First-principles data

Q: What does PBEsol give for Na substituting for Zr in ZrTiC2 (space group R-3m) (1 in 7)?
A: The near-Fermi-level density of states (DOS, window half-width ≈ 0.4 eV) is 0.287 states/eV per atom.

Q: What does PBEsol give for WIrO5 (space group Amm2)?
A: The near-Fermi-level density of states (DOS, window half-width ≈ 0.4 eV) is 0.284 states/eV per atom.

Task: estimate the PBEsol result for a neutral C vacancy (site 2 of 3) in Si7C3Ge4 (space group R3m) (42-atom cell) (remark: doubtful).
Answer: near-Fermi-level density of states (DOS, window half-width ≈ 0.4 eV) 0.258 states/eV per atom

Task: estimate the PBE result for neutral antisite Nb on the Hf sublattice in Nb3HfN4 (space group Imm2) (32-atom cell).
Answer: near-Fermi-level density of states (DOS, window half-width ≈ 0.4 eV) 0.287 states/eV per atom

Task: estimate the LDA result for a freestanding sheet of YCI.
Answer: near-Fermi-level density of states (DOS, window half-width ≈ 0.4 eV) 0.259 states/eV per atom

Task: estimate the LAK result for a substitutional Ta impurity at the Zr site (site 1 of 2) in ordered Hf0.25Zr0.5Ti0.25N (space group R3m) (25% Ta).
Answer: near-Fermi-level density of states (DOS, window half-width ≈ 0.4 eV) 0.360 states/eV per atom

Task: estimate the LDA result for a substitutional Mg impurity at the Ti site in FeB-type TiSi (space group Pnma) (12.5% Mg).
Answer: near-Fermi-level density of states (DOS, window half-width ≈ 0.4 eV) 0.467 states/eV per atom

Q: What does PBEsol give for a substitutional Al impurity at the In site in rock salt InSe (1 in 16)?
A: The near-Fermi-level density of states (DOS, window half-width ≈ 0.4 eV) is 0.425 states/eV per atom.